Computed values

HSE06 run on alpha-GaN, Mg-Cd pair (MgGa–CdGa), ground-state structure at each charge state q (remark: not checked against measurements) finished: thermodynamic transition level ε(0/-1) relative to the valence band maximum at a hydrostatic volumetric strain of -1.5% = 0.418 eV, thermodynamic transition level ε(0/-1) relative to the valence band maximum at a hydrostatic volumetric strain of +1.5% = 0.418 eV, (0/-1) charge transition level above the VBM at -2% biaxial strain in the (001) plane = 0.407 eV, (0/-1) charge transition level above the VBM at +2% biaxial strain in the (001) plane = 0.291 eV, defect level E(0/-1) − E_v in the most stable orientation, uniaxially stressed along [100] to -1% strain = 0.405 eV, defect level E(0/-1) − E_v in the most stable orientation, uniaxially stressed along [100] to +1% strain = 0.416 eV
r2SCAN+rVV10 run on Mo/o-Hf₀.₅Zr₀.₅O₂/Mo stack in short circuit ((001)-oriented Pca2_1 film, (110)-oriented metal), 8 cation planes thick, ordered alloy, bcc Mo strained to fit the film, abrupt single-domain model, polarization counted from cubic fluorite, with Ru in place of the metal of the electrode's first plane at its top interface, at the top electrode (remark: this method missed its lab check; an electrode reconstructed; includes any change in the interface's bonding) finished: n-type SBH difference between polarization states (away from minus toward the electrode) = -0.71 eV, screening length λ_eff = -0.055 Å
TASK on r2SCAN+rVV10 geometries run on iron-doped 2H-MoSe₂ (P63/mmc) at a doping level of 6.7×10²⁰ atoms/cm³ (4.17% Mo-site substitution), bulk van der Waals crystal, ordered neutral dopants, lattice fixed at undoped-host r2SCAN+rVV10 values, mm2 (C2v) site, without spin-orbit coupling (remark: not checked against measurements; another form is close in energy, and other methods may prefer it; other states lie between the host-like edges) finished: computed shift in bandgap energy from the undoped to the doped crystal (host-like band edges) = -0.062 eV
HSE06+D3(BJ)//r2SCAN+rVV10 run on monolayer MoSe₂ with an adsorbed Fe_4 cluster, most favorable adsorption geometry found, cluster unreacted with the surface (remark: the same calculation in r2SCAN+rVV10 missed its lab check; rests on an intact structure that is metastable against reacting with the surface; the flat form isn't level) finished: island binding energy per atom with respect to well-separated adatoms (> 0 if bound) = 0.75 eV, average energy per atom needed to remove all atoms of the cluster from the surface to vacuum as free atoms = 1.63 eV, reaction energy for dissociation into adsorbed fragments of 2 and 2 atoms = 1.72 eV